Simulation summary

Formula  Symmetry  Case  Functional  Mean transverse strain [%]
delafossite PtCoO₂  -  -1% uniaxial deformation along [11̄00]  r²SCAN  0.268
USn  R3̄m, rhombohedral  +2.4% uniaxial deformation along [0001]  GGA-PBEsol  -0.384
3R-tantalum disulfide  R3m, rhombohedral  +0.5% uniaxial deformation along [11̄00]  r²SCAN+D3(BJ)  -0.101
keatite (silica)  -  -1.5% uniaxial deformation along [110]  GGA-PBEsol  1.026
B8 aluminum arsenide  -  +2% uniaxial deformation along [0001]  r²SCAN  -0.618
Mg₃Zn₃S₄Se₂  P3m1, trigonal  -1% uniaxial deformation along [11̄00]  HSE06  0.318
TiCo2As2  P-3m1  +0.5% uniaxial strain along [1-100]  r²SCAN  -0.180
Pb₃SnMgTe₅  R3m, rhombohedral  -3% uniaxial deformation along [112̄0]  r²SCAN  1.794
potassium cobalt fluoride  P4/mmm, tetragonal  -0.75% uniaxial deformation along [001]  r²SCAN  0.158
Ti4AuC2As  P-6m2  +1.5% uniaxial strain along [11-20]  r²SCAN  -0.468
1T-silicon ditelluride  -  -2.4% uniaxial deformation along [11̄00]  r²SCAN+D3(BJ)  1.030
CoPt₂Ni₃Si₆  P4mm, tetragonal  +1% uniaxial deformation along [110]  r²SCAN  -0.183
V₄ZnC₂As  P6̄m2, hexagonal  -1.5% uniaxial deformation along [112̄0]  r²SCAN  0.379
ordered In₀.₈₇₅Ga₀.₁₂₅Sb  P4̄m2, tetragonal  +1.6% uniaxial deformation along [110]  r²SCAN  -0.528
Hf₂WS₂Se₄  P3m1, trigonal  +1.2% uniaxial deformation along [11̄00]  rev-vdW-DF2  -0.283
beta-molybdenum disilicide  P6₂22, hexagonal  +1.5% uniaxial deformation along [0001]  HSE06  -0.378
NbCrMo₂C₂N₂  P3̄m1, trigonal  +3% uniaxial deformation along [112̄0]  r²SCAN  -0.662
BaFeS₂O₈  P3̄m1, trigonal  +0.75% uniaxial deformation along [0001]  HSE06  -0.170
In3Ga4BSb8  P3m1  -1.2% uniaxial strain along [11-20]  r²SCAN  0.281
Ti8AgPdZn2  I4/mmm  -0.5% uniaxial strain along [001]  r²SCAN  0.211
A7 phosphorus  -  +1% uniaxial deformation along [11̄00]  r²SCAN+D3(BJ)  -0.288
SrFeCr₂O₈  P3̄m1, trigonal  -2% uniaxial deformation along [112̄0]  r²SCAN  0.737
CoPt₂Ni₅  I4/mmm, tetragonal  -0.75% uniaxial deformation along [001]  GGA-PBEsol  0.283
Zr₂Ni₄GaSb  P3̄m1, trigonal  -1% uniaxial deformation along [11̄00]  r²SCAN  0.331